Ge2SiSn5 (space group Cmm2) / HSE06 / calculated band gap Eg 0.0 eV
AsBK3P (space group Cc) / HSE06 / calculated band gap Eg 2.2 eV
CaCuGa2Si (space group Imm2) / r²SCAN / calculated band gap Eg 0.0 eV
AlSbO4 (space group P2/c) / RS-DDH / calculated band gap Eg 5.0 eV
CHfMo3N3 (space group P4mm) / MS1 / calculated band gap Eg 0.0 eV
cubic zinc telluride, -1.5% biaxial strain in the (001) plane, other dimensions held / LDA (VWN) / calculated band gap Eg 1.1 eV [lab value: unstrained ZnTe (F-43m): band gap = 2.2 eV (approximate)]
rhombohedral antimony(III) telluride (space group R-3m), +3.6% shear strain between [1-100] and [11-20] / WC / calculated band gap Eg 0.0 eV [lab value: unstrained Sb2Te3 (R-3m): band gap = 0.3 eV (300 K)]
germanium nitride (space group P31c), +2.4% uniaxial strain along [11-20], other dimensions held / PBEsol / calculated band gap Eg 1.9 eV
LiZrRuSb (space group F-43m) / HSE06 / calculated band gap Eg 1.9 eV
In3Al3P2Sb4 (space group P3m1), at 1.5 GPa / HISS / calculated band gap Eg 0.5 eV
C3HfTi2 (space group P3m1) / HSE06 / calculated band gap Eg 0.0 eV
Al2N5Sc2Y (space group R3m), +3% biaxial strain in the (0001) plane, other dimensions held / LDA (remark: doubtful: the gap is so narrow that the bands may be crossed or inverted) / calculated band gap Eg 0.1 eV
Cd3Ga4Mg4Zn (space group P-43m) / HSEsol / calculated band gap Eg 0.0 eV
BaPt2Zn2 (space group I4/mmm), at 3 GPa / HSE06 / calculated band gap Eg 0.0 eV
F6NO2P (space group C2/m), at 2 GPa / TASK / calculated band gap Eg 4.4 eV
C3Si2Ti (space group P3m1), at 10 GPa / evGW0@r²SCAN / calculated band gap Eg 1.8 eV
B2 nickel monoaluminide, +2% uniaxial strain along [110], other dimensions held / mBEEF / calculated band gap Eg 0.0 eV [lab value: unstrained NiAl (CsCl structure, Pm-3m): band gap = 0 eV (metallic, no gap)]
GaInN4Sc2 (space group R3m), +2.4% uniaxial strain along [0001], other dimensions held / PBEsol / calculated band gap Eg 0.8 eV
HfTiIr2Ag2Ga2 (space group P-4m2) / HSE06 / calculated band gap Eg 0.0 eV
MoO6RbS (space group P312) / r²SCAN-L / calculated band gap Eg 0.3 eV
AlF6Fr2Na (space group Fm-3m) / mTASK / calculated band gap Eg 10.8 eV
AlF6Y (space group Fm-3m), on the lattice of YGaF6 / DD-r²SCANH / calculated band gap Eg 13.6 eV
AgTeTl (space group Pnma), +1.6% biaxial strain in the (001) plane, other dimensions held / PBE0 / calculated band gap Eg 1.8 eV
Mo3V (space group Fm-3m) / PBEsol+SOC / calculated band gap Eg 0.0 eV